Within DFT (PBEsol), CrRh2Ni9 intermetallic (No. 123) is found to have a Hill shear modulus of 106.5 GPa, an E_Hill of 277.9 GPa, a second-order elastic constant C11 of 324.2 GPa, a second-order elastic constant C12 of 197.1 GPa, a second-order elastic constant C13 of 192.0 GPa and a second-order elastic constant C33 of 320.3 GPa. Sr2AuSn (Amm2) (on the lattice of Sr2AuAl) was studied in MACE-MPA-0 (machine-learned potential), where its Hill shear modulus equals 14.01 GPa, its E_Hill equals 37.60 GPa, its Hill-averaged Poisson ratio equals 0.342, its isotropic aggregate VP equals 3.022 km/s, its polycrystalline shear wave velocity equals 1.480 km/s and its Debye temperature from elastic constants equals 156.1 K. Within PET-OMat-S (machine-learned potential), Ti8Fe6IrPt intermetallic (No. 139) is found to have a Hill shear modulus of 69.89 GPa, an E_Hill of 185.9 GPa, a second-order elastic constant C11 of 261.0 GPa, a second-order elastic constant C12 of 121.9 GPa, a second-order elastic constant C13 of 153.8 GPa and a second-order elastic constant C33 of 268.3 GPa. Within MACE-MPA-0 (machine-learned potential), Zn4BiSe2Cl (No. 139) is found to have a Hill shear modulus of 20.58 GPa, an E_Hill of 54.92 GPa, a second-order elastic constant C11 of 91.28 GPa, a second-order elastic constant C12 of 34.46 GPa, a second-order elastic constant C13 of 40.30 GPa and a second-order elastic constant C33 of 84.87 GPa. Within SevenNet-l3i5 (machine-learned potential), V2Ni7 intermetallic (No. 12) is found to have a Hill shear modulus of 46.73 GPa, an E_Hill of 130.4 GPa, a Hill-averaged Poisson ratio of 0.395, an isotropic aggregate VP of 5.635 km/s, a polycrystalline shear wave velocity of 2.350 km/s and a Debye temperature from elastic constants of 354.0 K. Within HSE06 hybrid DFT, τ-manganese aluminum (remark: doubtful) is found to have a Hill shear modulus of 64.68 GPa, an E_Hill of 148.8 GPa, a second-order elastic constant C11 of 169.6 GPa, a second-order elastic constant C12 of 6.04 GPa, a second-order elastic constant C13 of 49.81 GPa and a second-order elastic constant C33 of 93.44 GPa. Within SevenNet-0 (machine-learned potential), TlNbO4 (P2/c) is found to have a Hill shear modulus of 29.44 GPa, an E_Hill of 81.67 GPa, a Hill-averaged Poisson ratio of 0.387, an isotropic aggregate VP of 4.598 km/s, a polycrystalline shear wave velocity of 1.973 km/s and a Debye temperature from elastic constants of 280.7 K. Within MACE-MPA-0 (machine-learned potential), TiCu3Al intermetallic (No. 63) is found to have a Hill shear modulus of 52.31 GPa, an E_Hill of 139.2 GPa, a Hill-averaged Poisson ratio of 0.331, an isotropic aggregate VP of 5.593 km/s, a polycrystalline shear wave velocity of 2.814 km/s and a Debye temperature from elastic constants of 396.1 K. In5AlAs4Sb2 (P3m1) was studied in r2SCAN meta-GGA, where its Hill shear modulus equals 26.63 GPa, its E_Hill equals 68.54 GPa, its second-order elastic constant C11 equals 92.36 GPa, its second-order elastic constant C12 equals 36.11 GPa, its second-order elastic constant C13 equals 29.95 GPa and its second-order elastic constant C33 equals 105.6 GPa. Within SevenNet-0 (machine-learned potential), ordered Si2.5Sn1.5C (No. 8) is found to have a Hill shear modulus of 16.17 GPa, an E_Hill of 44.94 GPa, a Hill-averaged Poisson ratio of 0.390, an isotropic aggregate VP of 4.579 km/s, a polycrystalline shear wave velocity of 1.946 km/s and a Debye temperature from elastic constants of 240.3 K. CS2 (Pa-3) was studied in PET-OMat-S+D3(BJ) (machine-learned potential), where its Hill shear modulus equals 2.53 GPa, its E_Hill equals 6.68 GPa, its second-order elastic constant C11 equals 8.49 GPa, its second-order elastic constant C12 equals 5.00 GPa, its second-order elastic constant C44 equals 3.25 GPa and its Hill-averaged Poisson ratio equals 0.319. NaCdF3 (sodium cadmium fluoride) (No. 161) (same cell size and shape as NaHgF3) was studied in DFT (PBEsol), where its Hill shear modulus equals 21.11 GPa, its E_Hill equals 54.84 GPa, its second-order elastic constant C11 equals 76.90 GPa, its second-order elastic constant C12 equals 35.10 GPa and its second-order elastic constant C13 equals 32.22 GPa.